DFT results

According to PBEsol, Rh₂NiInC (space group No. 123) has a calculated electronic band gap of 0.00 eV. At the r²SCAN level, a neutral Ti interstitial in TiAl7 (space group C2/m) (32-atom cell) shows a density of electronic states g(E) within roughly 0.4 eV on either side of the Fermi level of 0.460 states/eV per atom. According to vdW-DF2, a P-for-Se substitution (P_Se) in Cs₂CaSe₂ (space group No. 15) (substituted fraction x = 1/12) has a total magnetic moment per cell of 1.001 μB and a largest atomic spin magnetic moment of 0.316 μB. At the PBEsol level, a neutral Al vacancy in CaAlF6 (space group Fm-3m) (32-atom cell, from the pure elements) shows an E_form of 19.19 eV. At the r²SCAN+D3(BJ)-ATM level, Se substituting for I in CsCaI3 (space group R-3c) (1 in 18) shows a calculated max. energy gap near E_F of 3.134 eV and a calculated E_gap (HOMO-LUMO) of 0.597 eV. According to r²SCAN+D3(BJ), a neutral O interstitial in HfZrTaS6 (space group P312) (27-atom cell, from the pure elements) has an E_form of -1.59 eV. At the SevenNet-l3i5 (machine-learned potential) level, ScAg3AsPO8 (space group Cm) (remark: doubtful: the cell and its end members may not have kept one structure) shows an excess enthalpy over a mechanical mixture of C2/m ScAg₃As₂O₈ and C2/m ScAg₃P₂O₈ of 1.271 meV per atom. At the LDA level, the (010) surface of ZrTiTe3 (space group P21/m) (7.6 Å film) (remark: doubtful: the gap is so narrow that the bands may be crossed or inverted) shows a calculated electronic band gap of 0.08 eV. According to SOGGA, MoWSb₃ (space group No. 8) has an E_f of 0.07 eV per atom. At the HSE06 level, a Ge-for-Tl substitution (Ge_Tl) in Li₃Tl (space group No. 225) (substituted fraction x = 1/8) shows a substitution energy E_sub of -0.33 eV. At the MGGAC level, a Ta-for-Nb substitution (Ta_Nb) (site 3 of 3) in Nb₃Si₅C₈ (space group No. 156) (doped with 8.33% tantalum) shows a density of electronic states g(E) within roughly 0.4 eV on either side of the Fermi level of 0.318 states/eV per atom. According to LDA, SrMg2In9 (space group P4/mmm) (remark: doubtful) has a density of electronic states g(E) within roughly 0.4 eV on either side of the Fermi level of 0.433 states/eV per atom. According to HSE06, CsKCdSn (space group No. 38) has a calculated max. energy gap near E_F of 0.498 eV and a calculated E_gap (HOMO-LUMO) of 0.498 eV. According to r²SCAN, Ga₄N₃P (space group No. 160) has a unit-cell edge length a of 3.335 Å and a lattice parameter c of 33.23 Å. According to HSE06, a (010)-oriented surface of GaAl₂AsSb₂ (space group No. 8) (8.5 Å thick) has a mean distance to the closest neighbouring atom of 2.514 Å, a distance between the top and bottom atomic planes of the slab of 7.048 Å and a minimum atomic pair distance r_min of 2.425 Å. At the BEEF-vdW level, a (110)-oriented surface of EuHg (space group No. 221) (10.7 Å thick) shows an electron work function of 3.18 eV. According to PBEsol, a Te-for-S substitution (Te_S) (site 2 of 2) in a sheet of ZrS₂I₂ (substituted fraction x = 1/12) has an ionisation energy of 5.79 eV. At the BEEF-vdW level, MnV₂B₄ (space group No. 44) shows a density of electronic states g(E) within roughly 0.4 eV on either side of the Fermi level of 0.483 states/eV per atom, a spin polarization around the Fermi energy of 15.09 % and a largest atomic spin magnetic moment of 1.959 μB. According to LDA, a neutral Se monovacancy (V_Se) (next to 1 Cd and 3 Zn) in CdZn₄Se₂Te₃ (space group No. 8) (30-atom cell, chemical potentials of the pure elements) (remark: doubtful: it includes the strain energy of another functional's geometry) has an E_form of 3.20 eV. At the r²SCAN+D3(BJ) level, a (100)-oriented surface of Sr₂IrO₃ (space group No. 71) (7.3 Å thick) shows a density of electronic states g(E) within roughly 0.2 eV on either side of the Fermi level of 0.403 states/eV per atom. According to HSE06, a (110)-oriented surface of MnCoPtGa (space group No. 216) (6.3 Å thick) has a calculated electronic band gap of 0.00 eV. At the PBEsol level, a (110)-oriented surface of Sr₃Al₂Ge₄ (space group No. 12) (15.8 Å thick) shows a γ_surf of 0.82 J/m2. According to HISS, a (112̄0)-oriented surface of In₄P₂AsSb (space group No. 156) (8.6 Å thick) has a calculated direct band gap of 1.918 eV. At the OFR2 level, InSn11O6F6Br6 (space group P1) (remark: doubtful) shows a calculated max. energy gap near E_F of 0.457 eV.